Calculated properties

## Cu2Y2O5 (space group Pnma, orthorhombic)
r²SCAN+U results
largest atom-resolved magnetic moment: 0.62 μ_B
magnetisation μ_0M: 0.00 T
energy of the lowest non-ferromagnetic order relative to the ferromagnetic state: -42 meV per magnetic atom

## Cu2PdGeO5 (space group Pmma)
r2SCAN meta-GGA results
largest atom-resolved magnetic moment: 0.59 μ_B
magnetisation μ_0M: 0.00 T
energy of the lowest non-ferromagnetic order relative to the ferromagnetic state: -21 meV per magnetic atom

## Cr2WSe5 (space group P312)
r²SCAN+rVV10 results
remark: the magnetic order is undecided
largest atom-resolved magnetic moment: 3.10 μ_B
magnetisation μ_0M: 0.41 T
absolute spin polarisation at the Fermi level: 77 %
energy of the lowest non-ferromagnetic order relative to the ferromagnetic state: 0.0 meV per magnetic atom

## Ir2Sc6B (space group P4/mmm, tetragonal)
r2SCAN meta-GGA results
largest atom-resolved magnetic moment: 0.05 μ_B
magnetisation μ_0M: 0.02 T
absolute spin polarisation at the Fermi level: 8 %

## Nb2La3Ge2 (space group P4/nmm, tetragonal)
r2SCAN meta-GGA results
remark: the magnetic order is undecided
largest atom-resolved magnetic moment: 0.51 μ_B
magnetisation μ_0M: 0.03 T
absolute spin polarisation at the Fermi level: 12 %

## O3-VLiO2
r²SCAN+U results
largest atom-resolved magnetic moment: 1.48 μ_B
magnetisation μ_0M: 0.00 T
energy of the lowest non-ferromagnetic order relative to the ferromagnetic state: -57 meV per magnetic atom

## WCu3O5 (space group C2/m, monoclinic)
r²SCAN+U results
remark: the magnetic order is undecided
largest atom-resolved magnetic moment: 0.63 μ_B
magnetisation μ_0M: 0.00 T
energy of the lowest non-ferromagnetic order relative to the ferromagnetic state: -1 meV per magnetic atom

## Re6Mo18Ti3Se32 (space group P1, triclinic)
r2SCAN meta-GGA results
largest atom-resolved magnetic moment: 0.78 μ_B

## CrFeMnLaN4 (space group P31, trigonal)
r2SCAN meta-GGA results
largest atom-resolved magnetic moment: 3.38 μ_B
magnetisation μ_0M: 0.23 T
absolute spin polarisation at the Fermi level: 100 %

## ErEuCe3N5 (space group Cm, monoclinic)
r2SCAN meta-GGA results
remark: 4f moments left out
largest atom-resolved magnetic moment: 6.43 μ_B
absolute spin polarisation at the Fermi level: 78 %
energy of the lowest non-ferromagnetic order relative to the ferromagnetic state: 7 meV per magnetic atom

## CrMgPr2O6 (space group P-1, triclinic)
HSE06 hybrid DFT results
remark: 4f moments left out
largest atom-resolved magnetic moment: 1.64 μ_B
magnetisation μ_0M: 0.00 T
energy of the lowest non-ferromagnetic order relative to the ferromagnetic state: -3 meV per magnetic atom

## V2MoS6 (space group R-3m)
r²SCAN+rVV10 results
remark: the magnetic order is undecided
largest atom-resolved magnetic moment: 1.02 μ_B
magnetisation μ_0M: 0.14 T
absolute spin polarisation at the Fermi level: 23 %
energy of the lowest non-ferromagnetic order relative to the ferromagnetic state: 0.0 meV per magnetic atom

## NiGeRuO5 (space group P-1, triclinic)
r²SCAN+U results
largest atom-resolved magnetic moment: 1.67 μ_B
magnetisation μ_0M: 0.00 T
energy of the lowest non-ferromagnetic order relative to the ferromagnetic state: -17 meV per magnetic atom

## MgFeCuAs2 (space group P3m1)
r2SCAN meta-GGA results
largest atom-resolved magnetic moment: 3.14 μ_B
magnetisation μ_0M: 0.00 T
absolute spin polarisation at the Fermi level: 0.00 %
energy of the lowest non-ferromagnetic order relative to the ferromagnetic state: -256 meV per magnetic atom

## V2AsO6 (space group C2, monoclinic)
r²SCAN+U results
largest atom-resolved magnetic moment: 1.51 μ_B
magnetisation μ_0M: 0.40 T
energy of the lowest non-ferromagnetic order relative to the ferromagnetic state: 2 meV per magnetic atom

## TcClF3 (space group P21/c)
r²SCAN+rVV10 results
largest atom-resolved magnetic moment: 1.48 μ_B
magnetisation μ_0M: 0.00 T
energy of the lowest non-ferromagnetic order relative to the ferromagnetic state: -30 meV per magnetic atom

## WRuCu2O6 (space group P1, triclinic)
r2SCAN meta-GGA results
largest atom-resolved magnetic moment: 0.88 μ_B
magnetisation μ_0M: 0.00 T
absolute spin polarisation at the Fermi level: 2 %

## Sc2FeCuO5 (space group P-6m2, hexagonal)
r²SCAN+U+rVV10 results
largest atom-resolved magnetic moment: 3.78 μ_B
magnetisation μ_0M: 0.00 T
energy of the lowest non-ferromagnetic order relative to the ferromagnetic state: -242 meV per magnetic atom

## Ta2CrO7 (space group I-4m2, tetragonal)
r2SCAN meta-GGA results
remark: the magnetic order is undecided
largest atom-resolved magnetic moment: 1.89 μ_B
magnetisation μ_0M: 0.18 T
absolute spin polarisation at the Fermi level: 100 %
energy of the lowest non-ferromagnetic order relative to the ferromagnetic state: 0.0 meV per magnetic atom

## Bi3GdO6 (space group Pnna, orthorhombic)
r²SCAN+rVV10 results
remark: the magnetic order is undecided
largest atom-resolved magnetic moment: 6.84 μ_B
magnetisation μ_0M: 0.00 T
energy of the lowest non-ferromagnetic order relative to the ferromagnetic state: -2 meV per magnetic atom

## Fe2TiO5 (space group Cc)
r²SCAN+U results
largest atom-resolved magnetic moment: 3.97 μ_B
magnetisation μ_0M: 0.00 T
energy of the lowest non-ferromagnetic order relative to the ferromagnetic state: -143 meV per magnetic atom

## MnZn3PrN4 (space group P21/m, monoclinic)
r2SCAN meta-GGA results
remark: 4f moments left out
largest atom-resolved magnetic moment: 2.85 μ_B
magnetisation μ_0M: 0.00 T
absolute spin polarisation at the Fermi level: 0.00 %

## Ti2VCoZnSi (space group Pmmn)
r2SCAN meta-GGA results
remark: the magnetic order is undecided
largest atom-resolved magnetic moment: 1.65 μ_B
magnetisation μ_0M: 0.17 T
absolute spin polarisation at the Fermi level: 25 %
energy of the lowest non-ferromagnetic order relative to the ferromagnetic state: 0.0 meV per magnetic atom

## GaMn2B2 (space group Cmmm, orthorhombic)
r2SCAN meta-GGA results
largest atom-resolved magnetic moment: 2.81 μ_B
magnetisation μ_0M: 0.00 T
absolute spin polarisation at the Fermi level: 0.00 %
energy of the lowest non-ferromagnetic order relative to the ferromagnetic state: -122.8 meV per magnetic atom